According to revTPSS, orthorhombic RhPt2AlGa in No. 65 (1/1 superlattice) (remark: doubtful: it includes the strain energy of another functional's geometry) has an enthalpy of formation of -0.7 eV/atom.
At the PET-OMAD-S (machine-learned potential) level, orthorhombic SrYLuH8 in No. 25 (2/2 superlattice) shows an enthalpy of formation of -0.4 eV/atom.
At the r2SCAN meta-GGA level, orthorhombic Mn2FePb3 in No. 65 (remark: doubtful: it includes the strain energy of another functional's geometry) shows an enthalpy of formation of 0.2 eV/atom.
According to r2SCAN meta-GGA, SrIrRhB2 in P2/c (2 + 2 superlattice) has an enthalpy of formation of -0.7 eV/atom.
At the HSE06 hybrid DFT level, orthorhombic Li2GeTe3 in No. 44 shows an enthalpy of formation of -0.6 eV/atom.
According to MACE-MPA-0 (machine-learned potential), rhombohedral Ti2Ru3BiSb in No. 160 (1/1 superlattice) has an enthalpy of formation of -0.4 eV/atom.
At the PET-OMAD-S (machine-learned potential) level, hexagonal AgAuIn4 in No. 187 (1/1 superlattice) shows an enthalpy of formation of 0.0 eV/atom.
At the DFT (PBEsol) level, trigonal Ru3P2 in No. 164 shows an enthalpy of formation of -0.5 eV/atom.